{"compound": "monoclinic hafnium oxide", "space_group": "P21/c, No. 14", "system": "(Al(Hf)–S(O)) defect complex, charge 0, spin 1/2, on the O site with 3 Hf at a mean 2.08 Å, about C1 symmetry, nucleus: O with 1 Al at 2.09 Å, 2 Hf at 2.10 to 2.11 Å and 1 S at 2.28 Å, 2.28 Å from the atom with the most spin", "method": "r2SCAN on HSE06 geometries", "remark": "this charge is never the stable one; in a test radical the isotropic part was over 25% off the all-electron value", "Fermi contact hyperfine coupling a_iso of ¹⁷O [MHz]": -87.2, "anisotropic part b of the ¹⁷O hyperfine interaction (A∥ = a_iso + 2b) [MHz]": -54.3}